We ran PBEsol at r2SCAN's lattice on interstitial H neighboring P substituting for N (H<sub>i</sub>–P<sub>N</sub>) in wurtzite GaN (Cs-symmetric defect, net charge -1) and found that its shortest H–Ga bond length at the defect is 1.648 Å.
When interstitial H neighboring an O monovacancy (H<sub>i</sub>–V<sub>O</sub>) in InGaZnO<sub>4</sub> (P2/m, No. 10) (Cs-symmetry configuration with q = +1, row-wise Ga–Zn order) is calculated with PBEsol at r2SCAN's lattice, the length of the H–Ga bond at the defect center in a supercell of 84 lattice sites with single-k-point sampling is 1.814 Å.
We ran HSE06 at r2SCAN's lattice on interstitial H neighboring an O monovacancy (H<sub>i</sub>–V<sub>O</sub>) in β-Ga<sub>2</sub>O<sub>3</sub> (q = +1, 3-coordinate O site, point group Cs) (remark: the H fills the vacancy) and found that its hydrogen–gallium bond distance in the defect center is 1.630 Å.